First-principles data

- P42/nmc ZrO₂ containing 6.25 cation% Al, compensating O vacancies on 1.56% and further uncompensated O vacancies on 1.56% of the O sites, cell and ions relaxed to zero stress, single Zr₃₀Al₂O₆₂ SQS cell: HSE (remark: not checked against measurements) average high-frequency dielectric constant ε∞ 4.80
- a-Al₂O₃ (7.2 OH/nm²), SiCl4 adsorbed, supercell area 1.11 nm², p_gas = 10 Pa: transition-state theory on r2SCAN+rVV10 (remark: not checked against measurements; includes a surface proton's move; one patch of a glass that a learned potential made; the slab has a lower form) log10 of the equilibrium fractional coverage of the molecular (non-dissociated) precursor state at 250 °C, ignoring its reactions -5.3